Simulation summary

| formula | symmetry | system | functional | remark | result |
|---|---|---|---|---|---|
| Ti₅V₃Si₈ | Cmmm | +3% [001] uniaxial strain | DFT (PBEsol) | - | D(E) averaged from about 0.4 eV below to about 0.4 eV above E_F 0.727 states/eV per atom; strain energy E_s 4.970 meV atom⁻¹; σ (uniaxial, tension positive) 3.841 GPa |
| HfTi₄V₂N₇ | R3m | - | PET-OMat-S (machine-learned potential) | - | incompressibility 260 GPa |
| TaCrN₂ | Imm2 | - | r2SCAN meta-GGA | - | V/N 10 Å³/atom |
| YScBN₃ | Imm2 | - | DFT (PBEsol) | - | ρ_calc 4.456 g/cm3; avg. NN distance r_NN 1.919 Å; cell parameter a 3.120 Å; unit-cell parameter b 3.757 Å; unit-cell parameter c 11.87 Å; mean B-site bond distance (CN = 6) 2.107 Å |
| Tl₃SbTe₃ | R3m | - | DFT (PBE) | - | electron effective mass 0.20 m_0 |
| ZrSe | P63/mmc | - | DFT-LDA | - | V/N 19 Å³/atom |
| β-Ge3N4 | P63/m | +3% biaxial strain in the (0001) plane, other dimensions held | DFT (PBE) | - | min. optical phonon freq. at Γ (imag. as negative) 106.1 1/cm |
| PbSb | P-6m2 | - | SevenNet-0 (machine-learned potential) | - | V/N 30 Å³/atom |
| Sn₃CdO₄ | Cm | - | rev-vdW-DF2 | - | formation energy per atom -1.3 eV atom⁻¹ |
| TaVC2 | P4/mmm | on the lattice of TaNbC2 | DFT (PBE) | - | avg. NN distance r_NN 2.239 Å; mean V-site bond distance (CN = 6) 2.239 Å |
| Pb₂TeSeO₆ | Pm | -1% [010] uniaxial strain | DFT (PBE) | - | computed bandgap 2.5 eV |
| MgZnAl4O8 | F-43m | - | WC | doubtful | directional harmonic mean hole mass ⟨1/m_h*⟩⁻¹ 1.042 m_0 |
| MgZn₃O₄ | P-4m2 | +1.5% [110] uniaxial strain | DFT (PBEsol) | - | strain energy E_s 0.484 meV atom⁻¹; σ (uniaxial, tension positive) 0.924 GPa |
| W3VS8 | Pmm2 | +0.8% uniaxial strain along [100] | DFT-LDA | - | D(E) averaged from about 0.4 eV below to about 0.4 eV above E_F 0.234 states/eV per atom |
| MgZnSe2 | Cm | +0.8% biaxial strain in the (100) plane | PET-MAD-S 1.6 (machine-learned potential) | - | V/N 25 Å³/atom |
| Na₄Mg₂CS₂ | P4/mmm | - | PET-OMat-S (machine-learned potential) | - | min. optical phonon freq. at Γ (imag. as negative) 79.91 1/cm |